First-principles data

Task: estimate the r2SCAN molecular dynamics result for one impact of a neutral 5 eV Cl atom on amorphous SiO<sub>2</sub> with fluorine, reconstructed (incident along the normal, on a line that passes 0.56 Å from F 1.4 Å below the top and 0.92 Å from Si 2.3 Å below the top, slab at 0 K) (remark: the total energy wasn't well conserved; one trajectory, not a mean; a learned potential made the glass).
Answer: maximum recoil energy of any O target atom 0.34 eV, maximum recoil energy of any Si target atom 0.48 eV and maximum recoil energy of any F target atom 2.77 eV